[r²SCAN] cubic aluminum (Al) (Fm-3m), substitutional Bi: magnetic moment of Bi = 0 μB, relaxation volume = 19.5 Å³, shortest Bi-Al distance = 2.96 Å